Computed values

trigonal Sr<sub>3</sub>Mn<sub>2</sub>TiO<sub>9</sub> in P-3m1 by r²SCAN+U -> rms vibrational amplitude of strontium along a single axis at T = 0 K 0.038 angstrom, rms vibrational amplitude of manganese along a single axis at T = 0 K 0.033 angstrom, rms vibrational amplitude of titanium along a single axis at T = 0 K 0.037 angstrom, rms vibrational amplitude of oxygen along a single axis at T = 0 K 0.057 angstrom
orthorhombic Ca<sub>2</sub>GaAlO<sub>5</sub> in Ima2, T/K = 300 by r2SCAN meta-GGA -> third-order force as a percentage of the second-order force for classical thermal displacements 15, percentage contribution of four-phonon processes to the scattering of heat-carrying phonons 8, 100 × κ<sub>C</sub>/(κ<sub>P</sub> + κ<sub>C</sub>) 14
Hf4AlSnC2 in P-6m2 by r2SCAN meta-GGA -> temperature coefficient of resistivity at 300 K 0.39 % per K, volume resistivity at 77 K 2.5 μΩ·cm, 300 K resistivity of a 8 nm line along the most conductive of the three axes 27 μΩ·cm, electronic mean free path λ at T = 300 K weighted by contribution to the current 11 nm, Drude lifetime τ<sub>D</sub> at T = 300 K 16 fs, κ<sub>e</sub> (Wiedemann–Franz, 300 K) 42 W m-1 K-1
monoclinic MnGeS<sub>3</sub> in P2<sub>1</sub>/c by r²SCAN+rVV10 -> mean phonon frequency ⟨ω⟩ for Mn atoms 147 1/cm, mean phonon frequency ⟨ω⟩ for Ge atoms 210 1/cm, mean phonon frequency ⟨ω⟩ for S atoms 246 1/cm